First-principles data

[ωB97M-V/SMD//B3LYP-D4] second transition state in the aqueous cleavage of the B-O bond of B(OH)2-OSi(OH)3 (a cluster model of borosilicate glass) by F⁻, 6 further explicit waters, etchant at 1 mol/L, associative path; at this point: B-O breaks: WBI of the B–O bond to the leaving group = 0.17, central B atomic charge (IAO) = 0.98 e, IAO atomic charge on the departing O atom = -1.01 e